First-principles data

RPBE on r²SCAN+rVV10 geometries run on individual Ag atom on a free-standing graphene membrane with one C vacancy, its 3 undercoordinated neighbours replaced by N (remark: the same calculation in r2SCAN+rVV10 missed its lab check) finished: binding strength at the deepest site, measured from the isolated atom (positive if bound) = 1.26 eV, penetration transition-state energy vs. free atom = 3.29 eV, most favourable site energy, adatom on the perfect sheet taken as zero = -1.50 eV, energy change from an adatom on the pristine sheet to the transition state for crossing the sheet = 3.04 eV
r²SCAN+rVV10 run on Ti single atom + V_S(top) in free-standing 1H-WS₂ monolayer (remark: this method missed its lab check) finished: binding strength at the deepest site, measured from the isolated atom (positive if bound) = 4.84 eV, penetration transition-state energy vs. free atom = 0.11 eV, energy relative to bulk Ti at its deepest site = 0.04 eV, transition-state energy for passing through the sheet, relative to bulk Ti = 4.98 eV, most favourable site energy, adatom on the perfect sheet taken as zero = -2.96 eV, energy change from an adatom on the pristine sheet to the transition state for crossing the sheet = 1.98 eV
HSE06+rVV10 on r²SCAN+rVV10 geometries run on one W atom on free-standing monolayer h-BN with a six-atom hole (one ring) whose 6 rim atoms each carry one H (remark: the same calculation in r2SCAN+rVV10 missed its lab check; a lower state that displaces an atom of the sheet isn't counted) finished: binding strength at the deepest site, measured from the isolated atom (positive if bound) = 0.42 eV, most favourable site energy, adatom on the perfect sheet taken as zero = -0.09 eV
HSE06+rVV10 on r²SCAN+rVV10 geometries run on isolated Y atom on defective free-standing ML 1T-PtS₂ (one V_S, upper S sublayer) (remark: the same calculation in r2SCAN+rVV10 missed its lab check) finished: binding strength at the deepest site, measured from the isolated atom (positive if bound) = 6.80 eV, penetration transition-state energy vs. free atom = -4.64 eV, most favourable site energy, adatom on the perfect sheet taken as zero = -1.81 eV, energy change from an adatom on the pristine sheet to the transition state for crossing the sheet = 0.35 eV
PBEsol on rescaled r²SCAN geometries run on Cu (Fm3̄m, #225), substitutional-interstitial Mn-H pair (Mn on the Cu site), supercell of 108 sites, pair distance 4.01 Å, 1 shared host neighbour, H with 6 neighbouring Cu (remark: not checked against measurements) finished: pair binding energy (positive when binding is favorable) = 0.016 eV
HSE06+rVV10 on r²SCAN+rVV10 geometries run on one K atom on free-standing monolayer 1H-WS2 with one S vacancy in the upper face (remark: the same calculation in r2SCAN+rVV10 missed its lab check) finished: binding strength at the deepest site, measured from the isolated atom (positive if bound) = 2.65 eV, penetration transition-state energy vs. free atom = 8.43 eV, most favourable site energy, adatom on the perfect sheet taken as zero = -1.25 eV, energy change from an adatom on the pristine sheet to the transition state for crossing the sheet = 9.83 eV
DFT-r2SCAN run on Al (Fm3̄m, #225), pair of off-center substitutional F atoms on Al sites, 108-site supercell, 2.27 Å apart, on lattice sites 2.82 Å apart, sharing no host neighbours, each F beside 2 Al (remark: this method missed its lab check on indium's pairs in Cu and Ag; may include binding to the vacancy beside F; the interaction reaches far, so further shells and periodic images may matter) finished: pair binding energy (positive when binding is favorable) = 1.115 eV
HSE06+rVV10 on r²SCAN+rVV10 geometries run on Cu adatom on freestanding h-BN monolayer with a one-ring, six-atom pore, 6 rim atoms each bonded to one H (remark: the same calculation in r2SCAN+rVV10 missed its lab check) finished: binding strength at the deepest site, measured from the isolated atom (positive if bound) = 0.30 eV, penetration transition-state energy vs. free atom = 0.39 eV, most favourable site energy, adatom on the perfect sheet taken as zero = -0.05 eV, energy change from an adatom on the pristine sheet to the transition state for crossing the sheet = 0.64 eV
HSE06+rVV10 on r²SCAN+rVV10 geometries run on one Ni atom on free-standing graphene with a four-atom hole (one C and its three neighbours) (remark: the same calculation in r2SCAN+rVV10 missed its lab check) finished: binding strength at the deepest site, measured from the isolated atom (positive if bound) = 3.74 eV, most favourable site energy, adatom on the perfect sheet taken as zero = -3.18 eV
RPBE on r²SCAN+rVV10 geometries run on single Mo atom on freestanding 1T-SnS₂ monolayer with two S vacancies at nearest sites on opposite faces (remark: the same calculation in r2SCAN+rVV10 missed its lab check; a lower state that displaces an atom of the sheet isn't counted) finished: binding strength at the deepest site, measured from the isolated atom (positive if bound) = 4.50 eV, most favourable site energy, adatom on the perfect sheet taken as zero = -0.84 eV
PBEsol on rescaled r²SCAN geometries run on Mo (Im3̄m, #229), Al-F complex (substitutional Al and off-center substitutional F on two Mo sites), separated by 2.45 Å, their lattice sites by 2.73 Å, 1 host atom adjacent to both, 4 Mo around F, 108-site supercell (remark: the same calculation in r2SCAN missed its lab check on indium's pairs in Cu and Ag; may include binding to the vacancy beside F) finished: pair binding energy (positive when binding is favorable) = 0.294 eV
rev-vdW-DF2 on r²SCAN+rVV10 geometries run on single Ag atom on freestanding monolayer 1H-WSe₂ with an O_Se substitutional defect in the upper face (remark: the same calculation in r2SCAN+rVV10 missed its lab check) finished: binding strength at the deepest site, measured from the isolated atom (positive if bound) = 0.61 eV, penetration transition-state energy vs. free atom = 3.98 eV, most favourable site energy, adatom on the perfect sheet taken as zero = -0.03 eV, energy change from an adatom on the pristine sheet to the transition state for crossing the sheet = 4.56 eV
DFT-r2SCAN run on Ru (P63/mmc), Al-H pair (Al on Ru's site and interstitial H), 96-site supercell (remark: not checked against measurements) finished: binding energy (most stable structure identified, positive for attraction and negative for repulsion) = 0.063 eV
rev-vdW-DF2 on r²SCAN+rVV10 geometries run on single Bi adatom on suspended graphene with a 555-777 divacancy (3 pentagons, 3 heptagons) (remark: the same calculation in r2SCAN+rVV10 missed its lab check) finished: binding strength at the deepest site, measured from the isolated atom (positive if bound) = 0.84 eV, penetration transition-state energy vs. free atom = 7.46 eV, most favourable site energy, adatom on the perfect sheet taken as zero = -0.65 eV, energy change from an adatom on the pristine sheet to the transition state for crossing the sheet = 7.64 eV
r²SCAN+rVV10 run on single W atom on freestanding 1H-WS₂ monolayer with an S divacancy formed by removing the top and bottom S atoms of one column (remark: this method missed its lab check) finished: binding strength at the deepest site, measured from the isolated atom (positive if bound) = 4.55 eV, penetration transition-state energy vs. free atom = -1.36 eV, energy relative to bulk W at its deepest site = 3.81 eV, transition-state energy for passing through the sheet, relative to bulk W = 7.00 eV, most favourable site energy, adatom on the perfect sheet taken as zero = -3.12 eV, energy change from an adatom on the pristine sheet to the transition state for crossing the sheet = 0.06 eV
r²SCAN+rVV10 run on single Sn atom on Se-deficient freestanding monolayer GaSe, one Se atom removed from the top surface (remark: this method missed its lab check; may not be converged) finished: binding strength at the deepest site, measured from the isolated atom (positive if bound) = 3.21 eV, penetration transition-state energy vs. free atom = -0.43 eV, energy relative to bulk Sn at its deepest site = 0.18 eV, transition-state energy for passing through the sheet, relative to bulk Sn = 2.96 eV, most favourable site energy, adatom on the perfect sheet taken as zero = -2.37 eV, energy change from an adatom on the pristine sheet to the transition state for crossing the sheet = 0.42 eV
r²SCAN+rVV10 run on lone Y adatom on a suspended h-BN sheet, one layer thick, with a tetravacancy of one N and its three neighbours, its 6 edge atoms each saturated with one H (remark: this method missed its lab check) finished: binding strength at the deepest site, measured from the isolated atom (positive if bound) = 0.67 eV, penetration transition-state energy vs. free atom = 0.15 eV, energy relative to bulk Y at its deepest site = 3.66 eV, transition-state energy for passing through the sheet, relative to bulk Y = 4.48 eV, most favourable site energy, adatom on the perfect sheet taken as zero = -0.06 eV, energy change from an adatom on the pristine sheet to the transition state for crossing the sheet = 0.76 eV
rev-vdW-DF2 on r²SCAN+rVV10 geometries run on single Mn atom on free-standing graphene with a single C vacancy (biaxial tension, 2%) (remark: the same calculation in r2SCAN+rVV10 missed its lab check) finished: binding strength at the deepest site, measured from the isolated atom (positive if bound) = 6.80 eV, penetration transition-state energy vs. free atom = -4.70 eV
r²SCAN+rVV10 run on Sc adatom on suspended graphene with a double vacancy in which 4 of the edge carbons are substituted by O (remark: this method missed its lab check) finished: binding strength at the deepest site, measured from the isolated atom (positive if bound) = 4.74 eV, penetration transition-state energy vs. free atom = -3.48 eV, energy relative to bulk Sc at its deepest site = -0.55 eV, transition-state energy for passing through the sheet, relative to bulk Sc = 0.72 eV, most favourable site energy, adatom on the perfect sheet taken as zero = -3.19 eV, energy change from an adatom on the pristine sheet to the transition state for crossing the sheet = -1.92 eV
RPBE on r²SCAN+rVV10 geometries run on single Bi atom on Se-deficient freestanding monolayer InSe, one Se atom removed from the top surface (remark: the same calculation in r2SCAN+rVV10 missed its lab check) finished: binding strength at the deepest site, measured from the isolated atom (positive if bound) = 1.64 eV, most favourable site energy, adatom on the perfect sheet taken as zero = -1.70 eV
rev-vdW-DF2 on r²SCAN+rVV10 geometries run on single Y atom on free-standing monolayer 1H-MoS₂ with a V_MoS3 vacancy complex (one Mo and three neighbouring S, cut from the upper face) (remark: the same calculation in r2SCAN+rVV10 missed its lab check) finished: binding strength at the deepest site, measured from the isolated atom (positive if bound) = 6.54 eV, penetration transition-state energy vs. free atom = -5.81 eV, most favourable site energy, adatom on the perfect sheet taken as zero = -4.01 eV, energy change from an adatom on the pristine sheet to the transition state for crossing the sheet = -3.27 eV
RPBE on r²SCAN+rVV10 geometries run on single Pd atom on freestanding 1T-SnS₂ monolayer with two S vacancies at nearest sites on opposite faces (remark: the same calculation in r2SCAN+rVV10 missed its lab check) finished: binding strength at the deepest site, measured from the isolated atom (positive if bound) = 3.32 eV, penetration transition-state energy vs. free atom = -1.93 eV, most favourable site energy, adatom on the perfect sheet taken as zero = -0.94 eV, energy change from an adatom on the pristine sheet to the transition state for crossing the sheet = 0.45 eV
r²SCAN+rVV10 run on Ni on pristine free-standing 1L h-BN (single atom) (remark: this method missed its lab check) finished: binding strength at the deepest site, measured from the isolated atom (positive if bound) = 0.66 eV, penetration transition-state energy vs. free atom = 4.52 eV, energy relative to bulk Ni at its deepest site = 4.19 eV, transition-state energy for passing through the sheet, relative to bulk Ni = 9.37 eV
HSE06+rVV10 on r²SCAN+rVV10 geometries run on one Na atom on free-standing monolayer 1H-WSe2 with one Se vacancy in the upper face (remark: the same calculation in r2SCAN+rVV10 missed its lab check) finished: binding strength at the deepest site, measured from the isolated atom (positive if bound) = 2.08 eV, penetration transition-state energy vs. free atom = 4.19 eV, most favourable site energy, adatom on the perfect sheet taken as zero = -1.35 eV, energy change from an adatom on the pristine sheet to the transition state for crossing the sheet = 4.92 eV